Calculated properties

SiH3(NEt2) adsorbed on bare Mo(110), associative (non-dissociative) adsorption at 0.89 nm⁻²
functional: rev-vdW-DF2
remark: at best metastable, as a reacted form is lower in r2SCAN+rVV10
closest bonding distance of adsorbate Si to surface Mo: 2.55 Å